Crystal & Space group & System & Method & Remark & Result \\
\hline
W2MoCo3 & Pmm2 & at 1.5 GPa & r2SCAN+rVV10 & - & density of states N(E) averaged over approximately EF ± 0.2 eV 1.065 states/eV per atom \\
rhombohedral Ta2Cu2C & R-3m & - & LDA & doubtful: it includes the strain energy of another functional's geometry & formation energy per atom -0.12 eV atom⁻¹ \\
CoNi2In3 & P-3m1 & - & rVV10 & - & density of states N(E) averaged over approximately EF ± 0.2 eV 0.699 states/eV per atom; spin polarization near the Fermi level -36.64 %; highest spin moment of any atom 0.827 Bohr magnetons; magnetocrystalline anisotropy energy (positive for an easy axis) -0.008 meV atom⁻¹; uniaxial magnetocrystalline anisotropy constant Ku (positive for easy axis) -0.084 MJ/m³; orbital moment of the most magnetic element 0.067 Bohr magnetons \\
rhombohedral Fe3AlN4 & R3m & ε_biax = +2.4% in the (0001) plane & PBEsol & - & atomic volume 9.8 Å³ per atom \\
orthorhombic ordered Ba2.5Sr0.5Ti2O7 & Amm2 & at p = 3 GPa & HSE06 & - & computed direct gap Eg,dir 3.427 eV \\
monoclinic NbCrW4CN5 & Pm & - & r2SCAN+rVV10 & - & atomic volume 10.1 Å³ per atom \\
tetragonal Cd4Sb2S & I4/mmm & - & r2SCAN & - & ρ 6.190 g/cm³; ⟨dNN⟩ 2.624 angstrom; lattice parameter a 5.264 angstrom; unit-cell parameter c 14.04 angstrom; mean distance between the cadmium site and the 2 closest atoms 2.633 angstrom \\
orthorhombic CrRhNi2 & F222 & (001) biaxial strain, ε∥ = +2.4%, ε⊥ = 0 & PBEsol & doubtful: it relaxed to a cell whose proportions differ from the given one's by over 8% & density of states N(E) averaged over approximately EF ± 0.4 eV 1.327 states/eV per atom; highest spin moment of any atom 1.622 Bohr magnetons; mean in-plane stress (negative in compression) 11.21 GPa \\
Sn7S2Se2Te3 & C2/m & on the lattice of Pb7S2Se2Te3 & HSE06 & - & computed VBM–CBM gap 0.18 eV \\
rhombohedral NaGdSe2 & R-3m & - & HSEsol & - & computed VBM–CBM gap 2.27 eV \\
Sn3Te4 & R-3m & +0.75% biaxial strain in the (0001) plane & r2SCAN+rVV10 & - & lattice parameter a 4.229 angstrom; unit-cell parameter c 44.98 angstrom; ρ 6.198 g/cm³; ⟨dNN⟩ 2.947 angstrom; minimum first-shell coordination distance d_min of Te 2.920 angstrom; longest Te bond length in the first coordination shell 2.983 angstrom \\
tetragonal Nb3Cr2 & I4/mmm & - & r2SCAN & - & formation energy per atom 0.15 eV atom⁻¹ \\
trigonal W2VS5Te & P3m1 & - & PBEsol+DMFT & - & maximum long-time d-shell magnetic moment in the paramagnetic phase 0.518 Bohr magnetons; largest unscreened (instantaneous) d-shell local moment 1.829 Bohr magnetons; effective mass enhancement 1.501 \\
tetragonal YNbSe4 & I4_1/a & at p = 2 GPa & HSE06 & - & atomic volume 25.4 Å³ per atom \\
orthorhombic Co2BC3 & Fmmm & - & SCAN+rVV10 & doubtful & magnetization M 0.39 μ_B/atom \\
orthorhombic CsAgZnSe2 & Cmme & - & r2SCAN & - & ρ 5.235 g/cm³; ⟨dNN⟩ 2.735 angstrom; lattice parameter a 6.179 angstrom; lattice parameter b 14.24 angstrom; unit-cell parameter c 6.690 angstrom; mean distance between the silver site and the 2 closest atoms 2.486 angstrom \\